Calculations on CoIn2Te4 [I-42m] with r²SCAN+rVV10 yield a tellurium 5s band centre (filled states only, valence band top at zero) of -10.80 eV, a 5p orbital population per Te atom (occupied states) of 4.4 and a tellurium 5p band centre (filled states only, valence band top at zero) of -2.22 eV.

With r²SCAN+rVV10, we obtain for Rb3NaTl2Cl6 [C2/m, No. 12] a chlorine 3p band centre (filled states only, valence band top at zero) of -1.52 eV.

Calculations on Pb2VCl6 [R-3] with r²SCAN+U+rVV10 yield a chlorine 3p band centre (filled states only, valence band top at zero) of -3.65 eV.

With r²SCAN+rVV10, we obtain for PbTe (lead(II) telluride) [P63/mmc, No. 194] a tellurium 5p band centre (filled states only, valence band top at zero) of -2.56 eV.

With r²SCAN+rVV10, we obtain for RbSm2Ag3Se5 [Cmcm] a selenium 4p band centre (filled states only, valence band top at zero) of -2.50 eV.

With r²SCAN+rVV10, we obtain for In2RuI8 [C2/m, No. 12] an iodine 5p band centre (filled states only, valence band top at zero) of -2.63 eV.

Calculations on K2Li2PuSe4 [C2/m, No. 12] with r²SCAN+rVV10 yield a selenium 4p band centre (filled states only, valence band top at zero) of -1.51 eV.

Calculations on GdZnInSe3 [Cmcm] with r²SCAN+rVV10 yield an indium 5s band centre (filled states only, valence band top at zero) of -3.01 eV, a 5p orbital population per In atom (occupied states) of 0.9, a 4p orbital population per Se atom (occupied states) of 4.7 and a selenium 4p band centre (filled states only, valence band top at zero) of -2.62 eV.